Computed values

We ran r²SCAN+rVV10 on the (211) surface of KInSe2 in I-42d and found that its surface formation energy is 0.49 J/m2.

When a (331)-oriented surface of MgNbFe4 in F-43m, #216 is calculated with r2SCAN, the surface formation energy is 2.36 J/m2.

We ran r2SCAN on a (100)-oriented surface of Ag8PbCd15Ga8S32 in P1, #1 and found that its surface formation energy is 0.31 J/m2.

When a (011)-oriented surface of DyMnOs in Cmcm, #63 is calculated with r2SCAN, the surface formation energy is 1.85 J/m2.